Calculated properties

According to DFT (r2SCAN), an O atom (bonded to 3 Ga; 3.29 Å from the defect) at an O vacancy holding two H (charge +2; as one H on metal and a hydroxyl; the missing O was bonded to 3 Ga; nearest metals Ga at 1.7 Å, Ga at 2.1 Å, Ga at 2.9 Å, Ga at 3.3 Å and Ga at 3.4 Å) in Ga₂O₃ in the amorphous state (remark: not checked against measurements; a learned potential made the glass; without the cell's charged background, about 0.2 eV higher per unit of positive charge; with the core hole its sign may differ) has an O 1s XPS binding energy shift (initial-state approximation) referenced to the mean of all O sites in the defect-free film of 0.16 eV and an O 1s BE shift (initial state only, same atom, defective minus pristine) of 0.12 eV.
According to r2SCAN+rVV10, the reaction O-H* + O-Mg(OH)* → (O)2Mg* + H2O (condensation; following O-H* + MgCp2 → O-Mg(C5H5)* + CpH and then O-Mg(C5H5)* + H2O → O-Mg(OH)* + CpH; the grafted Mg is bonded to one O and two OH of the surface) on amorphous SiO₂ surface with 4.1 OH groups per square nanometer (simulation cell of area 1.45 nm²) (remark: one patch of a glass that a learned potential made; the starting surface has a lower form; charges from the smooth valence density) has a net charge on the reacting H atom from Bader analysis of the transition state of 0.67 e and a net charge on the reacting Mg atom from Bader analysis of the transition state of 1.70 e.
At the ωB97M-V//r2SCAN+rVV10 level, the ligand transfer F* + B(CH3)3 → CH3* + BF(CH3)2, which hands CH3 to a top Al atom (originally bonded to 6 F) on sixfold-coordinated site on the α-AlF₃ (011̄2) surface (cell area 1.92 nm²) (remark: r2SCAN+rVV10 missed its lab check on barriers; a higher saddle may lie on the way; the saddle may be that of another motion) shows an activation barrier relative to the adsorbed state of 0.92 eV, an E_TS relative to the separated reactants of 0.21 eV and a reverse activation energy from the adsorbed products of 1.07 eV.
At the harmonic transition-state theory on optB88-vdW//rev-vdW-DF2 level, the decomposition of adsorbed Mo(NH)(PF₃)₄ to adsorbed Mo(NH)(PF₃)₃ and PF₃ over the Mo/N-terminated (001) surface of β-Mo₂N (remark: the same calculation in rev-vdW-DF2 missed its lab check on barriers; further bonds break past the saddle) shows a lg(k_rev/s⁻¹) at 300 °C, site-normalised, unit coverages of 7.8.
According to hybrid DFT (HSE06), an aluminum–aluminum defect pair (Al_Hf–Al_Hf) in monoclinic hafnia (spin-polarized, total moment 1 μB at charge state -1 and 0 μB at charge state -2, not the lowest-energy structure but a metastable one at charge state -1) (remark: one charge is never the lowest (negative U)) has a charge-state transition level (−/2−) referenced to the VBM of 1.14 eV and a charge-state transition level (−/2−) under the CBM of 4.58 eV.
According to HISS + transition-state theory with a kT/h prefactor, an O vacancy near the interface of amorphous HfO2 on monolayer MoS2 (3.1 Å into the amorphous HfO2 from interface 1, total charge +2, reaction: among the atoms of H in the O vacancy + H on a nearby anion, a step that breaks O-H and forms Hf-H, O-H and O-H) (remark: one path at one site in one model; a more direct path may be much lower; not checked against measurements) has a decadic logarithm of the forward rate constant in 1/s, corrected for zero-point energy, at 125 °C of -10.0, a decadic logarithm of the forward rate constant in 1/s, corrected for zero-point energy, at 400 °C of -0.4, a log10(k_rev/s⁻¹) with zero-point energy correction at 125 °C of -5.9 and a log10(k_rev/s⁻¹) with zero-point energy correction at 400 °C of 2.0.
According to DD-r2SCAN, a vacancy of Ti in tetragonal SrTiO3 in I4/mcm (net spin 0 μB at charge -2 and 1 μB at charge -3, in a metastable form at charge -2) (remark: one charge is never the lowest (negative U); depends on the cell's size; may include a distortion of the host itself; from an extrapolated curve; such values missed their lab check) has a Franck–Condon energy E_FC in final charge state -2, from the ground-state geometry of initial charge state -3 of 3.80 eV and a Franck–Condon energy E_FC in final charge state -3, from the ground-state geometry of initial charge state -2 of 4.15 eV.
At the HSE06 on r2SCAN geometries level, an Ni atom dissolved interstitially in amorphous La₂Hf₂O₇ (total charge +3, E_F halfway between the band edges, sample mean over cells with the metal at each cell's lowest-energy site) (remark: not checked against measurements; a learned potential made the glass) shows an incorporation energy relative to an isolated Ni atom of -1.54 eV.
According to harmonic transition-state theory on r2SCAN+rVV10//rev-vdW-DF2, the reaction MoHCp(CO)3* + H* → MoCp(CO)3* + H2* on Mo(110) precovered with 11.4 H per nm² (A = 1.75 nm²) (remark: the same calculation in rev-vdW-DF2 missed its lab check on clean surfaces' barriers; it may split as it lands; the barrier may be far too high, as the path may not begin at the reactant's lowest pose; only an estimate, as no saddle converged; may be too fast, as any rise to the separated fragments isn't counted) has a log₁₀(k_1/s⁻¹), forward step, per site with θ = 1 for each adsorbed reactant, T = 200 °C of 1.9, a log₁₀(k_1/s⁻¹), forward step, per site with θ = 1 for each adsorbed reactant, T = 300 °C of 3.7 and a log₁₀(k_1/s⁻¹), forward step, per site with θ = 1 for each adsorbed reactant, T = 400 °C of 4.9.
At the r2SCAN+rVV10 level, a C atom (in C5H7O2; bonded to H and 2 C) of reacted acetylacetone (enol) (split into C5H7O2 (on Al) and H (on O)) on clean (11̄02) face of Al₂O₃ in the alpha phase (coverage = 0.82/nm2) (remark: other products may be lower) shows a C-H bond distance of 1.08 Å, a minimum C–C bond length of 1.39 Å, a longest C–C bond of 1.41 Å and a vertical position with respect to the top non-H surface atom prior to adsorption of 3.0 Å.
At the DFT (r2SCAN) level, niobium trialuminide in I4/mmm, #139 (D0_22, constant P = −2 GPa, tension ∥ [100], other stress components relaxed, stress and strain relative to the hydrostatic reference) shows a lowest vibrational frequency of a small supercell strained 10% in tension (rigid translations removed, imaginary shown as negative) of 2.92 THz and a lowest vibrational frequency of a small supercell strained 12.5% in tension (rigid translations removed, imaginary shown as negative) of 2.27 THz.
At the RPBE//r2SCAN+rVV10 level, the removal of one surface atom as GeH4(g) on initially bare Si0.5Ge0.5(100), with buckled dimers (p(2×2)), after adsorbing 8.2 H per nm² (1.23 nm² cell) (remark: not checked against measurements; a rebuilt layer, which a real surface needn't reach; an upper bound; its electronic state is in doubt; one random arrangement of the alloy) shows a minimum removal energy over the sites sampled, any ligands coming from the surface of 3.35 eV.
According to RPBE on r2SCAN geometries, Sn migration by the vacancy mechanism in Nb2N in P-31m (on Nb's site, paired with a vacancy of Nb) (remark: the same calculation in r2SCAN missed its lab check) has a Q at fixed vacancy concentration of 2.72 eV.
At the hybrid DFT (HSE06) level, interstitial Pd in Si2CN4 in Aea2 (remark: a lower state may be missing; less sure for a partly filled d or f shell; a charge may not be stable; the host's gap may be too narrow; this method missed its lab check) shows a charge-state transition level (0/−) referenced to the VBM of 4.25 eV, a charge-state transition level (0/−) under the CBM of 1.53 eV, a charge-state transition level (−/2−) referenced to the VBM of 4.28 eV and a charge-state transition level (−/2−) under the CBM of 1.50 eV.
According to RPBE on rescaled r2SCAN geometries, a self-supporting film (orientation (111), thickness 2.31 nm) of titanium aluminide in P4/mmm, #123 (10 atomic monolayers, 4-atom cell indexing) (remark: not checked against measurements) has an excess energy with respect to bulk at 0 K of 0.137 eV per atom and a surface excess energy based on nominal area at 0 K of 1.54 J/m2.
At the rev-vdW-DF2 level, the reaction CH2CH(CH2)NH2* → CH2CH(CH2)NH* + H* on Al-terminated NiAl(100) shows a stretched N-H bond length in the TS geometry (bond breaking) of 1.57 Å, a magnitude of the TS imaginary frequency with the slab atoms held fixed of 1181 cm⁻¹, a net adsorbate charge at the transition state from Bader analysis of -2.28 e and a ZPE correction to the forward barrier of -0.23 eV.
At the LC-ωPBE-D3(BJ)/SMD//B3LYP-D4 level, Ga-O bond breaking by H₃PO₄(aq) in Ga₂O₃ modeled as a GaF₂(H₂O)-OGa(OH)₂(H₂O) cluster (extra explicit waters: 3, etchant: 1 M, path: new group binds to the metal first) (remark: this method missed its lab check; the change with temperature is unreliable; the metal has fewer neighbors than in many solids, so may react far more easily than its film; the metal may hold too few waters; ωB97M-V's barriers on metals are below measured ones; forms with a further bridge, which can be much lower, were left out) shows a log10 k (Eyring, per bond, k in s⁻¹, 80 °C, 1 M etchant) of 7.9 and a log10 k (Eyring, per bond, k in s⁻¹, 160 °C, 1 M etchant) of 8.7.
According to PBEsol on HSE06 geometries, In on Ga's site next to Mn on Ga's site in wurtzite GaN in P63mc (charge 0, spin 2, about Cs symmetry, nucleus: Ga with 4 N at 1.94 Å, 3.26 Å from the atom with the most spin, mean of 2 alike) (remark: the isotropic part lacks core polarization) has an A_iso(⁶⁹Ga) of 14.4 MHz and a dipolar hyperfine coupling T(⁶⁹Ga) (A∥ = A_iso + 2T) of 0.82 MHz.
At the r2SCAN on r2SCAN+rVV10 geometries level, a surface Zn atom (bonded to 3 O, and to Cl of the adsorbate; 1.4 Å below the adsorbate-free surface's top heavy atom) beside reacted Cl2 (split into Cl (on Zn) and Cl (on O and Zn)) on hydroxylated (0001) surface of wurtzite ZnO with 5.6 bridging OH groups per nm² (coverage = 0.92/nm2) (remark: the slab has an unscreened polarization field; other products may be lower) shows an initial-state Bader charge of Zn (no core hole) of 1.25 e and a Bader charge of Zn with the core hole (hole charge included) of 1.81 e.
According to a mean-field microkinetic model on rev-vdW-DF2 (worse than guessing on published processes), thermal ALD of CuAl on Al/Cu-terminated η2-CuAl(001) (axes b < c < a) from Cu(P(CH3)3)Cp, then Al(N(CH3)2)3, then H2 (doses: 10 Pa for 2 s then 100 Pa for 10 s then 100 Pa for 10 s, with 5 s purges) (remark: this model missed its lab check; the precursor already loosens a ligand as it lands; the model has no sink for the precursor's carbon, so any that stays limits growth; by-products leave only because the model's crowding weakens their binding; the cycles deposit an excess of the co-reactant's metal, off the film's composition, with solid C favoured; the amount may depend on the film's assumed reach; the co-reactant alone keeps depositing its own metal) has a net Al GPC at 300 °C of 180000 atoms/nm² and a net Cu GPC at 300 °C of 30 atoms/nm².
According to r2SCAN molecular dynamics, the recoil ejection of SiF from the surface of Si(100)-(2×1), with one OH and one H on each dimer, and every OH on the same side of the row, then modified (OH replaced by F: 3.4 per nm²) (kick along the outward normal to the group SiF as a whole, which has 3 Si-Si bonds to the surface and whose Si lies 1.51 Å below the highest atom, 1.18 nm² cell at 0 K, one trajectory after a recoil of 8.666 eV) has a restoring force on SiF at 100.3 fs of 0.88 eV/Å, a restoring force on SiF at 125.8 fs of 0.50 eV/Å and a restoring force on SiF at 155.8 fs of 0.26 eV/Å.
According to B3LYP-D4/C-PCM, the second transition state in the aqueous oxidation of the Si-Si bond of SiH2-SiH2 in the ring SiH2(SiH2)4 (a cluster model of amorphous silicon) by H2O2 (3 further explicit waters, etchant at 1 mol/L, multistep oxidation; at this point: Si-O forms, Si-Si breaks, O-O breaks and H transfer) has a distance between the central Si and the leaving Si of 2.445 Å and a magnitude of the imaginary frequency ν‡ of 538 cm⁻¹.
According to binary-encounter-Bethe (BEB) theory on Hartree-Fock orbitals with an ωB97M-V threshold, gaseous TaCl2 (name: tantalum dichloride) (remark: not checked against measurements; a ground state's spin is unsure) has a total electron-impact ionization cross section at 10 eV of 0.413 Å², a total electron-impact ionization cross section at 12 eV of 0.969 Å² and a total electron-impact ionization cross section at 15 eV of 2.49 Å².
At the optB88-vdW//rev-vdW-DF2 level, the reaction Ti(CH3)2Cp2* → Ti(cyclo[CCHCHCHCH])(CH3)2(Cp)* + H* on Si-terminated C54-TiSi2(111) precovered with 7.7 CH3 per nm² (A = 1.82 nm²) (remark: the same calculation in rev-vdW-DF2 missed its lab check on clean surfaces' barriers; the surface itself rearranges) shows an activation barrier relative to the adsorbed reactant of 2.85 eV and an E_a,app (from the gas-phase reactant) of 2.05 eV.